Crystal & Space group & Case & Functional & Remark & γ$_{eng}$ at τ$_{peak}$ [%] \\
\hline
titanium oxide (TiO$_{2}$) & #141 & anatase structure, shear on the (001) plane along [010], all other stress components relaxed & GGA-PBEsol & not checked against measurements; in r2SCAN an instability sets in before the peak & 25.5 \\
intermetallic TiAl & #123 & L1₀, (001)[100] shear, other stresses relaxed & r²SCAN & not checked against measurements; run without spin, though a magnetic state lies lower at the highest stress; in r2SCAN an instability sets in before the peak & 21 \\
Zr & #194 & fully relaxed (0001)[2$\bar{1}$$\bar{1}$0] shear deformation & RPBE & not checked against measurements & 16.1 \\
intermetallic CoAl & #221 & fully relaxed (123)[$\bar{1}$$\bar{1}$1] shear deformation & r²SCAN & not checked against measurements & 28 \\
zirconium nitride (ZrN) & #225 & fully relaxed (001)[100] shear deformation & GGA-PBEsol & not checked against measurements & 31.5 \\
titanium boride (TiB$_{2}$) & #191 & AlB$_{2}$-type, (0001)[1$\bar{1}$00] shear, other stress components relaxed & RPBE & not checked against measurements & 28 \\
nickel silicide (Ni$_{3}$Si) & #221 & L12, (111)[11$\bar{2}$] shear, remaining stress components relaxed to zero & GGA-PBEsol & not checked against measurements; in r2SCAN an instability sets in before the peak & 15.8 \\
MoSi2 & P6222 & C40 structure, in shear on (0001) along [-12-10], other stresses relaxed & RPBE & not checked against measurements; treated as a metal, though r2SCAN gives it a small gap & 20.1 \\